We ran transition-state theory on r2SCAN+rVV10 on the reaction [C4H9S]* + Ru(tmm)(CO)3 → [C4H9S]Ru(tmm)(CO)2* + CO (Ru(tmm)(CO)3 = tricarbonyl(trimethylenemethane)ruthenium) at a full inhibitor layer of butanethiol (bound by BuSH → C4H9S* + ½ H2; 5.6 per nm²) on pristine TiN(100) (1.78 nm² periodic slab, gas held at 10 Pa) (remark: not checked against measurements; from a constrained structure, not a true saddle; its electronic state is in doubt; the final products' energy is unknown; the reference layer relaxed to a lower form; with estimated vibrations) and found that its log10(r_net / s⁻¹) per site at 150 °C, competing reactions neglected is -59.2, its log10(r_net / s⁻¹) per site at 250 °C, competing reactions neglected is -48.4 and its log10(r_net / s⁻¹) per site at 350 °C, competing reactions neglected is -41.0. When CpH adsorbed on Si-terminated CoSi2(111) is calculated with optB88-vdW//rev-vdW-DF2 (remark: the same calculation in rev-vdW-DF2 missed its lab check on binding energies), the harmonic ΔG_ads at 200 °C, 10 Pa is 0.48 eV, the harmonic ΔG_ads at 300 °C, 10 Pa is 0.78 eV and the harmonic ΔG_ads at 400 °C, 10 Pa is 1.06 eV. When thin melt-quenched Si3N4 film on fcc Al(111) (51×10¹⁴ atoms/cm² in the layer, 2-sample average, 111 Å² lateral cell) is calculated with LAK + Boltzmann transport (remark: the same calculation in r2SCAN missed its lab check; a learned potential made the layer), the surface diffuseness 1 − p (0 = fully specular) is 0.908 and the thickness-normalised excess resistivity Δρ·d for one surface of a thick film is 8.77 μΩ cm nm. When complex of one oxygen vacancy and 2 hydrogen atoms near the a-Al2O3/a-InGaZn4O7 interface (1.0 Å deep in a-InGaZn4O7, measured from interface 1) is calculated with HSE06 (remark: one site in one model; a lower structure may be missing; the passivant doesn't stay bonded at the defect; not checked against measurements), the binding energy (positive if bound) relative to 2 separate atoms of interstitial H 6.9 Å into the amorphous InGaZn4O7, Fermi level at the VBM of amorphous InGaZn4O7 is -0.95 eV and the binding energy of 2 H atoms relative to separate interstitials 6.9 Å into amorphous InGaZn4O7 (positive if bound), Fermi level in the middle of the amorphous InGaZn4O7 band gap is -0.95 eV. When the reaction N(CH3)2* → CH3NCH2* + H* on Si-terminated TaSi2(10-12) is calculated with RPBE//rev-vdW-DF2, the activation barrier relative to the adsorbed reactant is 1.57 eV. We ran HSE06 on r2SCAN+rVV10 geometries on monoclinic (P21/c) HfO2 with Al on 3.12% of the cation sites, Gd on 3.12% of the cation sites and compensating vacancies on 1.56% of the O sites (stress-free, one quasi-random Hf30AlGdO63 cell) (remark: not checked against measurements; 4f levels left out) and found that its calculated band gap (counting any defect levels) is 5.59 eV. When the Au-H pair (Au_{Si}–H_{i}) in Si-I (charge -1, spin 1/2, about C1 symmetry, nucleus: Si with 4 Si at 2.36 to 2.37 Å, 5.95 Å from the atom with the most spin) is calculated with DD-PBE0 on HSE06 geometries (remark: the isotropic part lacks core polarization), the ²⁹Si isotropic hyperfine coupling constant is -15.8 MHz and the silicon-29 dipolar hyperfine coupling constant (A∥ − A_iso)/2 is -3.90 MHz. When a surface O atom (bonded to 3 Al; level with the surface's top heavy atom; one of 10 alike) of bare α-Al2O3(1-102) is calculated with r2SCAN+rVV10, the shortest O–Al bond length is 1.77 Å and the longest O–Al bond is 1.93 Å. We ran ωB97M-V//r2SCAN+rVV10 on MoO2Cl2 adsorbed on a full inhibitor layer of CF3C2H4SH (bound by CF3C2H4SH + NH2* → C3H4SF3* + NH3; 3.4 per nm²) on amorphous Si3N4 with 4.3 NH2 and 4.3 NH per nm² (1.16 nm² cell) (remark: not checked against measurements; one patch of a glass that a learned potential made; the slab has a lower form) and found that its molecular adsorption energy (negative if bound) is -0.56 eV. We ran PBEsol on Mg on Rh's site at the 1/2⟨110⟩ 60° dislocation in Rh (Fm-3m) (Burgers vector 1/2⟨110⟩, line along ⟨110⟩, glide plane (111), one defect per 8.0 Å of line) (remark: the same calculation in r2SCAN missed its lab check in other metals) and found that its segregation energy to the dislocation, sign chosen so that positive means attraction is 0.52 eV. When the Ti interstitial (Ti_{i}) in gamma-InSe (R3m) (at the chemical-potential limit giving the lowest formation energy, Δμ(Ti) = -1.48 eV (elemental reference)) is calculated with r2SCAN+rVV10 with HSE06 band edges (remark: a lower state may be missing; an unsure finite-size correction; not checked against measurements), the formation energy in the +3 charge state with the Fermi level at the valence band maximum is 0.77 eV. When amorphous W36Si24N40 (melt-quenched) is calculated with PBEsol (remark: a learned potential made the glass), the typical Si–Si nearest-neighbor distance is 2.66 Å, the typical d(Si–nearest W) is 2.55 Å, the typical d(Si–nearest N) is 1.78 Å, the typical W–W nearest-neighbor distance is 2.69 Å, the typical d(W–nearest N) is 2.02 Å and the typical N–N nearest-neighbor distance is 2.63 Å. When an O atom (neighbours In at 2.11 Å (which has 5 O), In at 2.12 Å (5 O), In at 2.13 Å (5 O); 2.81 Å from the defect) at an O vacancy (charge 0; the missing O was bonded to 1 In, 1 Ga and 1 Zn; nearest metals Ga at 1.7 Å, Zn at 1.8 Å, In at 2.4 Å, Zn at 3.2 Å and In at 3.4 Å) in amorphous InGaZnO4 (1 eV broadening, energy scale calibrated to ZnO's measured peak) is calculated with r2SCAN with half a core hole (remark: not checked against measurements; a learned potential made the glass), the O K-edge XAS peak cross-section (1st of 3 peaks) is 1.42 Mb, the oxygen K-edge photoabsorption cross section at peak 2 of 3 is 0.65 Mb and the photoabsorption cross-section σ at the 3rd of 3 O K-edge peaks is 0.55 Mb. We ran r2SCAN+rVV10 on C2H2 on hydroxylated monoclinic HfO2(-111) with 2.3 terminal and 2.3 bridging OH per nm² (non-dissociative adsorption, θ = 0.76 nm⁻²) (remark: a bond of the surface opens) and found that its surface deformation energy is 1.54 eV, its adsorbate contribution to the deformation energy is 2.49 eV, its interaction energy of the deformed adsorbate and surface is -4.75 eV, its nonlocal dispersion contribution to the adsorption energy is -0.22 eV, its ΔZPE_ads is 0.13 eV and its top harmonic vibrational wavenumber of the adsorbate is 3123 1/cm. When gaseous ZrH2Cl (name: chlorodihydridozirconium) is calculated with ωB97X-D3(BJ) (remark: a structure keeps a stray imaginary mode), the Zr–H distance (center to ligand) is 1.869 Å, the Zr–Cl interatomic distance is 2.337 Å, the Cl-Zr-H bond angle is 120 degrees and the angle subtended at Zr by two H atoms is 119 degrees. We ran transition-state theory with Eckart tunneling on CCSD(T)//ωB97X-D3(BJ) on the homogeneous gas reaction in which W(CO)5 oxidatively adds CH4 to afford WH(CH3)(CO)5 (remark: the same calculation in ωB97M-V missed its lab check on rates; may be far slower at low pressure; its basis overbinds saddles with such heavy atoms, so the barrier is probably too low) and found that its log10 rate constant (cm3 molecule-1 s-1, 100 °C, high-P limit) is -21.8, its log10 rate constant (cm3 molecule-1 s-1, 200 °C, high-P limit) is -19.7, its log10 rate constant (cm3 molecule-1 s-1, 300 °C, high-P limit) is -18.3 and its log10 rate constant (cm3 molecule-1 s-1, 400 °C, high-P limit) is -17.3.